Calculated properties

The metal atom (of those within 4 Å) whose 1s level changes most at an O vacancy (charge +2) in amorphous InGaZnO₄ was studied in r²SCAN ΔSCF (remark: not checked against measurements; a learned potential made the glass; without the cell's charged background, about 0.2 eV higher per unit of positive charge; some sites include a lasting rearrangement of the glass), where its mean Zn 2p core-level binding-energy shift over the 20 sites bonded to 4 O (relative to the Zn mean in the defect-free film) equals 0.35 eV.